Simulation summary

compound & system & functional & remark & ⁸⁹Y isotropic hyperfine coupling constant [MHz] & anisotropic ⁸⁹Y hyperfine parameter b (A∥ = a + 2b) [MHz] \\
\hline
cubic yttrium sesquioxide & point defect Va_O, charge -1, spin 1/2, about C1 symmetry, nucleus: Y with 5 O at 2.23 to 2.33 Å, 3.55 Å from the atom with the most spin & HSE06 & hardly checked against measurements for such a metal; the orbital term is left out, and may be large; the isotropic part lacks core polarization & 15.6 & 1.75 \\